S diffusion along the Σ5 (210)[001] symmetric tilt grain boundary in fcc Rh by r2SCAN meta-GGA (remark: this method missed its lab check) -> migration barrier of the pair of substitutional S and a vacancy on Rh sites (along [001]) 0.98 eV, migration barrier of the pair of substitutional S and a vacancy on Rh sites (along [1-20]) 1.40 eV, migration barrier of the S interstitial or interstitialcy (along [001]) 1.10 eV, migration barrier of the S interstitial or interstitialcy (along [1-20]) 1.48 eV